First-principles data

Formula	System	Method	Remark	Result
non-crystalline In–Ga–Zn oxide with [In]:[Ga]:[Zn] = 3:2:1	In atom (neighbours O at 2.04, 2.09, 2.20, 2.21 and 2.27 Å; nearest metal Ga at 3.01 Å; 4.7 Å from the defect) at interstitial H (charge 0; as H on metal; nearest metals Zn at 1.7 Å, Ga at 2.5 Å, In at 2.8 Å, Ga at 2.9 Å and In at 2.9 Å)	HSE06 on r2SCAN geometries	a learned potential made the glass; this method's Ga and In couplings were 30 to 70% too small in two measured radicals; the isotropic part lacks core polarization; this form is never the stable one in HSE06	¹¹⁵In hyperfine tensor average (Axx + Ayy + Azz)/3 25.7 MHz; ¹¹⁵In A-tensor principal value (smallest by absolute value) 23.6 MHz; ¹¹⁵In A-tensor principal value (middle by absolute value) 23.7 MHz; largest-magnitude principal value of the ¹¹⁵In hyperfine tensor 29.8 MHz
a-In-Zn-O (cation ratio In:Zn = 1:2)	In atom (neighbours O at 2.08, 2.09, 2.17, 2.23 and 2.28 Å; nearest metal Zn at 3.08 Å; 2.8 Å from the defect) at interstitial H (charge 0; as H on metal; nearest metals Zn at 1.7 Å, Zn at 1.8 Å, In at 2.8 Å, Zn at 2.9 Å and Zn at 3.3 Å)	DFT (r2SCAN)	a learned potential made the glass; the structure isn't a minimum in HSE06; this method's Ga and In couplings were 30 to 70% too small in two measured radicals; the isotropic part lacks core polarization; this form is never the stable one in HSE06	¹¹⁵In hyperfine tensor average (Axx + Ayy + Azz)/3 -39.3 MHz; ¹¹⁵In A-tensor principal value (smallest by absolute value) -38.6 MHz; ¹¹⁵In A-tensor principal value (middle by absolute value) -39.1 MHz; largest-magnitude principal value of the ¹¹⁵In hyperfine tensor -40.2 MHz
amorphous In-Ga-Zn oxide (In:Ga:Zn = 1:3:2)	In atom (neighbours O at 2.10, 2.12, 2.14, 2.16, 2.20 and 2.48 Å; nearest metal Ga at 2.93 Å; 4.51 Å from the defect) at an O vacancy (charge +1; the missing O was bonded to 1 Ga and 3 Zn; nearest metals Zn at 1.4 Å, Ga at 1.6 Å, Ga at 3.2 Å, Zn at 3.2 Å and Ga at 3.6 Å)	LAK on r2SCAN geometries	not checked against measurements; a learned potential made the glass; the isotropic part lacks core polarization; this form is never the stable one in HSE06	¹¹⁵In hyperfine tensor average (Axx + Ayy + Azz)/3 16.4 MHz; ¹¹⁵In A-tensor principal value (smallest by absolute value) 15.9 MHz; ¹¹⁵In A-tensor principal value (middle by absolute value) 16.0 MHz; largest-magnitude principal value of the ¹¹⁵In hyperfine tensor 17.4 MHz
InGaZnO4 in a low-density amorphous state at 5.53 g/cm³	In atom (neighbours O at 2.09, 2.15, 2.16 and 2.16 Å; nearest metal Zn at 2.91 Å; 1.85 Å from the defect) with the most spin in its sphere at an O vacancy (charge +1; the missing O was bonded to 3 In and 1 Zn; nearest metals In at 1.9 Å, Zn at 2.2 Å, In at 2.5 Å, In at 2.8 Å and In at 2.9 Å)	DFT (r2SCAN)	not checked against measurements; a learned potential made the glass; this method's Ga and In couplings were 30 to 70% too small in two measured radicals; the isotropic part lacks core polarization; this form is never the stable one in HSE06	¹¹⁵In hyperfine tensor average (Axx + Ayy + Azz)/3 2355 MHz; ¹¹⁵In A-tensor principal value (smallest by absolute value) 2286 MHz; ¹¹⁵In A-tensor principal value (middle by absolute value) 2291 MHz; largest-magnitude principal value of the ¹¹⁵In hyperfine tensor 2486 MHz
amorphous In-Ga-Zn oxide (In:Ga:Zn = 2:1:1)	In atom (neighbours O at 2.11, 2.15, 2.16, 2.18, 2.23 and 2.33 Å; nearest metal In at 3.07 Å; 3.88 Å from the defect) at an O vacancy (charge +1; the missing O was bonded to 2 In and 2 Zn; nearest metals In at 2.1 Å, Zn at 2.2 Å, In at 2.3 Å, Zn at 2.5 Å and Zn at 3.5 Å)	HSE06 on r2SCAN geometries	not checked against measurements; a learned potential made the glass; it may ionize in a larger cell; this method's Ga and In couplings were 30 to 70% too small in two measured radicals; the isotropic part lacks core polarization; this form is never the stable one in HSE06	¹¹⁵In hyperfine tensor average (Axx + Ayy + Azz)/3 72.7 MHz; ¹¹⁵In A-tensor principal value (smallest by absolute value) 72.3 MHz; ¹¹⁵In A-tensor principal value (middle by absolute value) 72.6 MHz; largest-magnitude principal value of the ¹¹⁵In hyperfine tensor 73.2 MHz
amorphous In-Ga oxide (In:Ga = 3:1)	In atom (neighbours O at 2.03, 2.09, 2.13 and 2.24 Å; nearest metal In at 2.90 Å; 2.02 Å from the defect) at an O vacancy holding one H (charge 0; as H on metal; the missing O was bonded to 2 In and 1 Ga; nearest metals In at 2.0 Å, In at 2.1 Å, In at 3.4 Å, In at 3.5 Å and In at 3.7 Å)	HSE06 on r2SCAN geometries	not checked against measurements; a learned potential made the glass; this method's Ga and In couplings were 30 to 70% too small in two measured radicals; the isotropic part lacks core polarization; this form is never the stable one in HSE06	¹¹⁵In hyperfine tensor average (Axx + Ayy + Azz)/3 1489 MHz; ¹¹⁵In A-tensor principal value (smallest by absolute value) 1419 MHz; ¹¹⁵In A-tensor principal value (middle by absolute value) 1424 MHz; largest-magnitude principal value of the ¹¹⁵In hyperfine tensor 1623 MHz
non-crystalline In–Ga–Zn oxide with [In]:[Ga]:[Zn] = 1:3:6	In atom (neighbours O at 2.03, 2.11, 2.14, 2.19 and 2.41 Å; nearest metal Ga at 3.18 Å; 4.86 Å from the defect) at an O vacancy (charge +1; the missing O was bonded to 2 Ga and 2 Zn; nearest metals Ga at 1.8 Å, Zn at 2.2 Å, Zn at 2.4 Å, Ga at 3.0 Å and Zn at 3.1 Å)	HSE06 on r2SCAN geometries	not checked against measurements; a learned potential made the glass; it may ionize in a larger cell; this method's Ga and In couplings were 30 to 70% too small in two measured radicals; the isotropic part lacks core polarization; this form is never the stable one in HSE06	¹¹⁵In hyperfine tensor average (Axx + Ayy + Azz)/3 156 MHz; ¹¹⁵In A-tensor principal value (smallest by absolute value) 154 MHz; ¹¹⁵In A-tensor principal value (middle by absolute value) 154 MHz; largest-magnitude principal value of the ¹¹⁵In hyperfine tensor 162 MHz
a-In-Ga-O (cation ratio In:Ga = 2:1)	In atom (neighbours O at 2.10, 2.15, 2.19, 2.23, 2.25 and 2.27 Å; nearest metal Ga at 2.99 Å; 4.2 Å from the defect) at an O vacancy (charge +1; the missing O was bonded to 4 In; nearest metals In at 2.1 Å, In at 2.1 Å, In at 2.4 Å, In at 2.4 Å and Ga at 3.8 Å)	DFT (r2SCAN)	not checked against measurements; a learned potential made the glass; it may ionize in a larger cell; this method's Ga and In couplings were 30 to 70% too small in two measured radicals; the isotropic part lacks core polarization	¹¹⁵In hyperfine tensor average (Axx + Ayy + Azz)/3 98.0 MHz; ¹¹⁵In A-tensor principal value (smallest by absolute value) 95.0 MHz; ¹¹⁵In A-tensor principal value (middle by absolute value) 95.0 MHz; largest-magnitude principal value of the ¹¹⁵In hyperfine tensor 103 MHz
a-In-Ga-O (cation ratio In:Ga = 1:1)	In atom (neighbours O at 2.07, 2.14, 2.19, 2.23, 2.25 and 2.51 Å; nearest metal Ga at 2.98 Å; 4.07 Å from the defect) at an O vacancy (charge +1; the missing O was bonded to 1 In and 2 Ga; nearest metals Ga at 1.7 Å, Ga at 2.0 Å, In at 2.3 Å, In at 3.5 Å and In at 3.5 Å)	HSE06 on r2SCAN geometries	not checked against measurements; a learned potential made the glass; this method's Ga and In couplings were 30 to 70% too small in two measured radicals; the isotropic part lacks core polarization; this form is never the stable one in HSE06	¹¹⁵In hyperfine tensor average (Axx + Ayy + Azz)/3 103 MHz; ¹¹⁵In A-tensor principal value (smallest by absolute value) 99.0 MHz; ¹¹⁵In A-tensor principal value (middle by absolute value) 99.0 MHz; largest-magnitude principal value of the ¹¹⁵In hyperfine tensor 109 MHz
a-In-Zn-O (cation ratio In:Zn = 1:1)	In atom (neighbours O at 2.16, 2.22, 2.22, 2.25, 2.26 and 2.28 Å; nearest metal Zn at 2.89 Å; 4.84 Å from the defect) at an O vacancy (charge +1; the missing O was bonded to 1 In and 2 Zn; nearest metals Zn at 1.7 Å, Zn at 2.0 Å, In at 2.4 Å, In at 3.4 Å and Zn at 3.6 Å)	LAK on r2SCAN geometries	not checked against measurements; a learned potential made the glass; the structure isn't a minimum in HSE06; it may ionize in a larger cell; the isotropic part lacks core polarization; this form is never the stable one in HSE06	¹¹⁵In hyperfine tensor average (Axx + Ayy + Azz)/3 97.0 MHz; ¹¹⁵In A-tensor principal value (smallest by absolute value) 96.0 MHz; ¹¹⁵In A-tensor principal value (middle by absolute value) 96.0 MHz; largest-magnitude principal value of the ¹¹⁵In hyperfine tensor 99.0 MHz
non-crystalline In–Ga–Zn oxide with [In]:[Ga]:[Zn] = 5:1:6	In atom (neighbours O at 2.11, 2.12, 2.14 and 2.19 Å; nearest metal Zn at 3.08 Å; 1.71 Å from the defect) with the most spin in its sphere at an O vacancy (charge +1; the missing O was bonded to 4 In; nearest metals In at 1.7 Å, In at 2.2 Å, In at 2.3 Å, In at 2.4 Å and Zn at 3.7 Å)	DFT (r2SCAN)	not checked against measurements; a learned potential made the glass; it may ionize in a larger cell; this method's Ga and In couplings were 30 to 70% too small in two measured radicals; the isotropic part lacks core polarization; this form is never the stable one in HSE06	¹¹⁵In hyperfine tensor average (Axx + Ayy + Azz)/3 2165 MHz; ¹¹⁵In A-tensor principal value (smallest by absolute value) 2123 MHz; ¹¹⁵In A-tensor principal value (middle by absolute value) 2127 MHz; largest-magnitude principal value of the ¹¹⁵In hyperfine tensor 2245 MHz
non-crystalline In–Ga–Zn oxide with [In]:[Ga]:[Zn] = 10:1:1	In atom (neighbours O at 2.04, 2.06, 2.07, 2.21 and 2.23 Å; nearest metal In at 3.08 Å; 4.57 Å from the defect) at an O vacancy (charge +1; the missing O was bonded to 3 In; nearest metals In at 1.7 Å, In at 2.2 Å, In at 2.3 Å, In at 3.2 Å and In at 3.6 Å)	LAK on r2SCAN geometries	not checked against measurements; a learned potential made the glass; the isotropic part lacks core polarization; this form is never the stable one in HSE06	¹¹⁵In hyperfine tensor average (Axx + Ayy + Azz)/3 42.8 MHz; ¹¹⁵In A-tensor principal value (smallest by absolute value) 39.0 MHz; ¹¹⁵In A-tensor principal value (middle by absolute value) 39.5 MHz; largest-magnitude principal value of the ¹¹⁵In hyperfine tensor 49.9 MHz
non-crystalline In–Ga–Zn oxide with [In]:[Ga]:[Zn] = 3:1:2	In atom (neighbours O at 2.08, 2.08, 2.14, 2.18 and 2.30 Å; H at 2.44 Å; nearest metal In at 3.05 Å; 2.44 Å from the defect) at interstitial H (charge 0; as H on metal; nearest metals Zn at 1.9 Å, In at 2.1 Å, In at 2.4 Å, Zn at 2.8 Å and In at 3.3 Å)	HSE06 on r2SCAN geometries	a learned potential made the glass; the structure isn't a minimum in HSE06; this method's Ga and In couplings were 30 to 70% too small in two measured radicals; the isotropic part lacks core polarization; this form is never the stable one in HSE06	¹¹⁵In hyperfine tensor average (Axx + Ayy + Azz)/3 -98.0 MHz; ¹¹⁵In A-tensor principal value (smallest by absolute value) -91.0 MHz; ¹¹⁵In A-tensor principal value (middle by absolute value) -100 MHz; largest-magnitude principal value of the ¹¹⁵In hyperfine tensor -103 MHz
amorphous In-Ga-Zn oxide (In:Ga:Zn = 4:1:1)	metal with the most spin at an O vacancy holding one H (charge 0; with one electron trapped on metals)	HSE06 on r2SCAN geometries	not checked against measurements; a learned potential made the glass; this method's Ga and In couplings were 30 to 70% too small in two measured radicals; the isotropic part lacks core polarization; such forms are almost never the stable ones; some sites may ionize in a larger cell; some sites aren't minima in HSE06	isotropic ¹¹⁵In hyperfine coupling (mean over 4 sites where that is In) 3033 MHz; lowest ¹¹⁵In Fermi contact hyperfine coupling over 4 sites where the metal in question is In 1728 MHz; A_iso(¹¹⁵In) (max. of 4 sites where that metal is In) 4863 MHz; scatter (1σ) of the isotropic ¹¹⁵In hyperfine coupling (over 4 sites where that is In) 1519 MHz
a-In-Ga-O (cation ratio In:Ga = 1:5)	In atom (neighbours O at 2.09, 2.10, 2.11, 2.18 and 2.24 Å; nearest metal Ga at 3.19 Å; 4.28 Å from the defect) at an O vacancy (charge +1; the missing O was bonded to 1 In and 3 Ga; nearest metals Ga at 1.9 Å, Ga at 2.2 Å, Ga at 2.3 Å, In at 2.5 Å and Ga at 3.4 Å)	DFT (r2SCAN)	not checked against measurements; a learned potential made the glass; this method's Ga and In couplings were 30 to 70% too small in two measured radicals; the isotropic part lacks core polarization; this form is never the stable one in HSE06	¹¹⁵In hyperfine tensor average (Axx + Ayy + Azz)/3 121 MHz; ¹¹⁵In A-tensor principal value (smallest by absolute value) 119 MHz; ¹¹⁵In A-tensor principal value (middle by absolute value) 119 MHz; largest-magnitude principal value of the ¹¹⁵In hyperfine tensor 125 MHz
non-crystalline In–Ga–Zn oxide with [In]:[Ga]:[Zn] = 2:3:1	In atom (neighbours O at 2.09, 2.10, 2.12, 2.21 and 2.31 Å; nearest metal Ga at 3.13 Å; 2.37 Å from the defect) at an O vacancy (charge +1; the missing O was bonded to 2 In and 2 Ga; nearest metals In at 2.0 Å, In at 2.4 Å, Ga at 2.4 Å, Ga at 2.7 Å and Zn at 3.1 Å)	LAK on r2SCAN geometries	not checked against measurements; a learned potential made the glass; it may ionize in a larger cell; the isotropic part lacks core polarization; this form is never the stable one in HSE06	¹¹⁵In hyperfine tensor average (Axx + Ayy + Azz)/3 345 MHz; ¹¹⁵In A-tensor principal value (smallest by absolute value) 331 MHz; ¹¹⁵In A-tensor principal value (middle by absolute value) 333 MHz; largest-magnitude principal value of the ¹¹⁵In hyperfine tensor 372 MHz
amorphous In-Ga-Zn oxide (In:Ga:Zn = 4:2:3)	In atom (neighbours O at 2.15, 2.15, 2.19, 2.23, 2.25 and 2.27 Å; nearest metal Zn at 3.03 Å; 4.32 Å from the defect) at an O vacancy (charge +1; the missing O was bonded to 1 In, 1 Ga and 1 Zn; nearest metals In at 1.5 Å, Zn at 2.1 Å, Zn at 2.8 Å, Ga at 3.2 Å and Ga at 3.4 Å)	LAK on r2SCAN geometries	not checked against measurements; a learned potential made the glass; the isotropic part lacks core polarization; this form is never the stable one in HSE06	¹¹⁵In hyperfine tensor average (Axx + Ayy + Azz)/3 51.1 MHz; ¹¹⁵In A-tensor principal value (smallest by absolute value) 50.1 MHz; ¹¹⁵In A-tensor principal value (middle by absolute value) 51.0 MHz; largest-magnitude principal value of the ¹¹⁵In hyperfine tensor 52.1 MHz
non-crystalline In–Ga–Zn oxide with [In]:[Ga]:[Zn] = 3:1:1	In atom (neighbours O at 2.11, 2.16, 2.17, 2.17, 2.22 and 2.35 Å; nearest metal Zn at 2.95 Å; 3.39 Å from the defect) at an O vacancy holding one H (charge 0; as H on metal; the missing O was bonded to 3 In and 1 Ga; nearest metals Ga at 1.6 Å, In at 2.3 Å, In at 2.5 Å, In at 3.6 Å and Ga at 3.8 Å)	DFT (r2SCAN)	not checked against measurements; a learned potential made the glass; it may ionize in a larger cell; this method's Ga and In couplings were 30 to 70% too small in two measured radicals; the isotropic part lacks core polarization; this form is never the stable one in HSE06	¹¹⁵In hyperfine tensor average (Axx + Ayy + Azz)/3 114 MHz; ¹¹⁵In A-tensor principal value (smallest by absolute value) 109 MHz; ¹¹⁵In A-tensor principal value (middle by absolute value) 110 MHz; largest-magnitude principal value of the ¹¹⁵In hyperfine tensor 124 MHz
a-In-Zn-O (cation ratio In:Zn = 2:1)	In atom (neighbours O at 2.07, 2.09, 2.18 and 2.26 Å; H at 2.33 Å; nearest metal Zn at 2.84 Å; 1.97 Å from the defect) at an O vacancy holding one H (charge 0; as H on metal; the missing O was bonded to 2 In and 1 Zn; nearest metals In at 2.0 Å, In at 2.0 Å, Zn at 3.0 Å, Zn at 3.3 Å and In at 3.7 Å)	DFT (r2SCAN)	not checked against measurements; a learned potential made the glass; it may ionize in a larger cell; this method's Ga and In couplings were 30 to 70% too small in two measured radicals; the isotropic part lacks core polarization; this form is never the stable one in HSE06	¹¹⁵In hyperfine tensor average (Axx + Ayy + Azz)/3 352 MHz; ¹¹⁵In A-tensor principal value (smallest by absolute value) 337 MHz; ¹¹⁵In A-tensor principal value (middle by absolute value) 338 MHz; largest-magnitude principal value of the ¹¹⁵In hyperfine tensor 382 MHz
amorphous In-Ga-Zn oxide (In:Ga:Zn = 1:1:2)	In atom (neighbours O at 2.07, 2.12, 2.12, 2.18 and 2.18 Å; nearest metal Zn at 2.91 Å; 4.66 Å from the defect) at an O vacancy holding one H (charge 0; as H on metal; the missing O was bonded to 1 Ga and 3 Zn; nearest metals Zn at 1.8 Å, Ga at 1.8 Å, Zn at 2.9 Å, Zn at 3.4 Å and Zn at 3.4 Å)	LAK on r2SCAN geometries	not checked against measurements; a learned potential made the glass; the isotropic part lacks core polarization; this form is never the stable one in HSE06	¹¹⁵In hyperfine tensor average (Axx + Ayy + Azz)/3 42.5 MHz; ¹¹⁵In A-tensor principal value (smallest by absolute value) 39.6 MHz; ¹¹⁵In A-tensor principal value (middle by absolute value) 40.2 MHz; largest-magnitude principal value of the ¹¹⁵In hyperfine tensor 47.6 MHz
non-crystalline In–Ga–Zn oxide with [In]:[Ga]:[Zn] = 1:2:1	In atom (neighbours O at 2.06, 2.09, 2.10, 2.13, 2.30 and 2.62 Å; nearest metal Ga at 2.95 Å; 4.78 Å from the defect) at an O vacancy (charge +1; the missing O was bonded to 1 In, 2 Ga and 1 Zn; nearest metals Ga at 1.8 Å, In at 1.9 Å, Ga at 2.1 Å, Zn at 2.5 Å and Zn at 3.5 Å)	LAK on r2SCAN geometries	not checked against measurements; a learned potential made the glass; the isotropic part lacks core polarization; this form is never the stable one in HSE06	¹¹⁵In hyperfine tensor average (Axx + Ayy + Azz)/3 25.0 MHz; ¹¹⁵In A-tensor principal value (smallest by absolute value) 23.7 MHz; ¹¹⁵In A-tensor principal value (middle by absolute value) 23.7 MHz; largest-magnitude principal value of the ¹¹⁵In hyperfine tensor 27.5 MHz
non-crystalline In–Ga–Zn oxide with [In]:[Ga]:[Zn] = 2:1:3	In atom (neighbours O at 2.08, 2.13, 2.13, 2.15, 2.16 and 2.56 Å; nearest metal Zn at 2.99 Å; 4.53 Å from the defect) at an O vacancy holding one H (charge 0; as H on metal; the missing O was bonded to 1 In and 3 Zn; nearest metals Zn at 1.9 Å, Zn at 2.2 Å, In at 2.2 Å, Zn at 2.4 Å and Zn at 3.2 Å)	HSE06 on r2SCAN geometries	not checked against measurements; a learned potential made the glass; it may ionize in a larger cell; this method's Ga and In couplings were 30 to 70% too small in two measured radicals; the isotropic part lacks core polarization; this form is never the stable one in HSE06	¹¹⁵In hyperfine tensor average (Axx + Ayy + Azz)/3 91.0 MHz; ¹¹⁵In A-tensor principal value (smallest by absolute value) 87.0 MHz; ¹¹⁵In A-tensor principal value (middle by absolute value) 87.0 MHz; largest-magnitude principal value of the ¹¹⁵In hyperfine tensor 97.0 MHz
non-crystalline In2O3	In atom (neighbours O at 2.09, 2.11, 2.16, 2.17 and 2.24 Å; nearest metal In at 3.06 Å; 2.25 Å from the defect) at an O vacancy (charge +1; the missing O was bonded to 4 In; nearest metals In at 2.0 Å, In at 2.3 Å, In at 2.4 Å, In at 2.8 Å and In at 4.0 Å)	DFT (r2SCAN)	not checked against measurements; a learned potential made the glass; it may ionize in a larger cell; this method's Ga and In couplings were 30 to 70% too small in two measured radicals; the isotropic part lacks core polarization; this form is never the stable one in HSE06	¹¹⁵In hyperfine tensor average (Axx + Ayy + Azz)/3 279 MHz; ¹¹⁵In A-tensor principal value (smallest by absolute value) 254 MHz; ¹¹⁵In A-tensor principal value (middle by absolute value) 258 MHz; largest-magnitude principal value of the ¹¹⁵In hyperfine tensor 324 MHz
amorphous In-Ga-Zn oxide (In:Ga:Zn = 2:1:2)	In atom (neighbours O at 2.10, 2.10, 2.11, 2.17 and 2.32 Å; nearest metal Zn at 3.08 Å; 5.3 Å from the defect) at an O vacancy (charge +1; the missing O was bonded to 3 In; nearest metals In at 2.1 Å, In at 2.2 Å, In at 2.6 Å, In at 3.3 Å and Zn at 3.5 Å)	LAK on r2SCAN geometries	not checked against measurements; a learned potential made the glass; the isotropic part lacks core polarization; this form is never the stable one in HSE06	¹¹⁵In hyperfine tensor average (Axx + Ayy + Azz)/3 46.5 MHz; ¹¹⁵In A-tensor principal value (smallest by absolute value) 45.8 MHz; ¹¹⁵In A-tensor principal value (middle by absolute value) 45.9 MHz; largest-magnitude principal value of the ¹¹⁵In hyperfine tensor 47.8 MHz